First-principles data

Within PBE+D3(BJ), WMoSe3Te in P2/m is found to have a hole effective mass m_h* harmonically averaged over directions of 1.093 m₀.

In the lab, undoped Al4C3 (R-3m) shows a band gap of 3.0 eV (approximate value). A neutral carbon vacancy (V_C) (5-fold site) in rhombohedral aluminum carbide (28-atom cell) was studied in DFT-LDA, where its calculated largest energy gap near the Fermi level equals 1.051 eV and its calculated occupied-unoccupied gap equals 0.081 eV.